DFT results

formula, symmetry, case, theory, remark, result, experimental value
BaSn₃S₄, Pm, -, HSE06, -, calculated E_g^dir 1.27 eV, -
Ca₂Bi₁₀O₁₇, P1, Li interstitial, "r2SCAN+rVV10, against HSE06's band edges", -, donor level below the CBM 0.73 eV; acceptor transition level relative to the valence band maximum 2.75 eV; deepest defect level measured from the nearest band edge 0.73 eV, -
CaAl₅, P6/mmm, -, r²SCAN, -, current spin polarization (I_maj − I_min)/(I_maj + I_min) 0.00 %; minimum directional plasma frequency 6.03 eV; maximum plasma frequency over all directions 7.59 eV; product of bulk resistivity and electron mean free path 11.3 10⁻¹⁶ Ω m²; product of bulk resistivity and mean free path along the most favourable axis 8.8 10⁻¹⁶ Ω m²; worst-axis ρλ product 13.1 10⁻¹⁶ Ω m², -
Eu2ZnSn3, P63/mmc, (10-14) surface, RPBE, -, H adsorption energy (RPBE) -0.63 eV, -
MgHf₂N₃, Pnma, -, r2SCAN+rVV10, -, ΔH_f -1.85 eV per atom, -
Sc₄Ti₃O₁₂, P-1, -, DD-RSH-CAM, -, calculated electronic band gap from the dielectric-dependent range-separated hybrid DD-RSH-CAM 5.53 eV, -
KNaSrNb₆Cl₁₈, R3, -, HSE06, -, calculated band gap E_g 1.59 eV, -
CeAgZnAs₂, P3m1, neutral Zn vacancy defect, r2SCAN+rVV10, -, change in net spin moment caused by a single vacancy 0.01 μB, -
Li2Mg3Cl8, C2/m, -, "r2SCAN+U, scaled to measurement", -, Mn²⁺ emission energy (r2SCAN+U) 1.87 eV, -
cubic ZrV₂O₇, Pa-3, (100)-oriented surface, r²SCAN, "on (100), C next to Zr, H to O", DFT-r2SCAN reaction barrier for CH₄ dissociation starting from the free molecule and clean surface 1.36 eV; E_TS for CH₄ dissociation in r2SCAN 1.36 eV, -
Sc₂RuZn₃, R-3m, (21-31)-oriented surface, r2SCAN+rVV10, -, E_surf 1.78 J/m^2, -
HfZr₅N₅, C2/m, (010)-oriented surface, r²SCAN, -, E_surf 1.65 J/m^2, -
La3SnSi, I4/mcm, -, r2SCAN+rVV10, -, shear elastic modulus 26 GPa; modulus of elasticity 66 GPa, -
Ag3PO4, P-43n, -, HSE06, -, ΔH_f -1.16 eV per atom, formation enthalpy = -1005 kJ/mol (298 K)
La₂Rh₄SnSb₃, P4mm, -, r²SCAN, the magnetic order is undecided, net magnetization 0.07 μB/atom, -
Ge₃Te₄, R-3m, -, optB86b-vdW, -, net magnetization 0.00 μB/atom, -
monoclinic As₂Se₃, P2₁/c, N interstitial, a hydrogen-like model (on r2SCAN+rVV10's band mass), a hydrogen-like estimate, "DD-RSH-CAM acceptor ionisation energy of the defect, measured from the valence band edge 0.08 eV", -
Nb₅Al, Cmmm, -, r2SCAN+rVV10, -, net magnetization 0.00 μB/atom, -
Sc₃N₂, C2/m, -, r²SCAN, -, ΔH_f -1.72 eV per atom, -
Sc₂GeSe₄, Fd-3m, -, r2SCAN+rVV10, -, mass density 4.46 g/cm³; decomposition energy ΔE_d (compound minus competing phases) 88 meV atom⁻¹; E_coh 4.72 eV per atom, -
NiGe(BO₃)₂, R-3, (10-14)-oriented surface, "band alignment (HSE06, as a correction to r2SCAN+U)", -, HSE06 CBO vs. GaAs 0.57 eV; HSE06 VBO for holes coming from GaAs 3.80 eV; HSE06 limiting barrier height from GaAs at the most stable surface 0.57 eV, -
SrGa₂, P6/mmm, H interstitial, r²SCAN, -, binding energy of a single interstitial H atom 0.13 eV; volume change on inserting one H atom -0.6 Å3; total magnetic moment of the cell with one extra H atom relative to the pristine cell 0.00 μB, -
NaCl-type LuTe, -, -, r2SCAN+rVV10, -, incompressibility 75 GPa, -
Zr₆C₃O₂, C2/m, (001)-oriented surface, r²SCAN, -, ΔE_H* (r2SCAN) -1.41 eV, -
La₃₁Sb, Pm-3m, -, r²SCAN, -, volume per atom 36.1 Å³/atom, -
PdZn15Sn16Sb16P16, P1, -, r2SCAN+rVV10, -, volume per atom 26.3 Å³/atom, -
CeSn₃, Pm-3m, (111)-oriented surface, r²SCAN, -, H₂O adsorption energy ΔE_ads in the molecular state from r2SCAN -0.86 eV, -
Zr₂NbAlB₈, P6/mmm, (0001)-oriented surface, r²SCAN, -, E_surf 1.45 J/m^2, -
Al₄SbAs₃, P-43m, -, PBEsol, -, calculated E_g^dir 0.65 eV, -
SiC₆P₂H₁₈Cl₄, P2₁/c, (101)-oriented surface, r2SCAN+rVV10, -, E_surf 0.14 J/m^2, -
Bi2PdO4, P4/ncc, (112) surface, r²SCAN, -, E_surf 0.62 J/m^2, -
ilmenite-type MgGeO3, R-3, -, "G₀W₀@r2SCAN, before the exciton", -, calculated fundamental gap from G0W0 without electron–hole interaction 7.08 eV, -